Formula	Space group	Functional	Volume per atom [A^3/atom]
GaSiTe₃	C2/m, no. 12	r2SCAN+rVV10	30.8
Hg₃SnSe₂F₆	P-3m1, no. 164	r2SCAN+rVV10	19.8
Ca₃Pd₂Cu₇	R-3m, no. 166	r2SCAN meta-GGA	16.3
ZrZn₂Al	P4/mmm, no. 123	r2SCAN meta-GGA	16.5
LiPmPtSn	F-43m, no. 216	r2SCAN meta-GGA	19.7
C₁₁H₉Cl₂NO₆	P-1, no. 2	r2SCAN+rVV10	10.1
ZrTi2Nb	Pmma	r2SCAN meta-GGA	19.0
Tl₃HgSe₂	C2/m, no. 12	r2SCAN+rVV10	28.6
MnFe₂InC	C2/m, no. 12	r2SCAN meta-GGA	12.7
HfTiNb	C2/m	r2SCAN meta-GGA	19.3
Ni₃Zn	Pm-3m, no. 221	r2SCAN meta-GGA	11.0
SrTaNbIr₂	I-4m2, no. 119	r2SCAN meta-GGA	21.3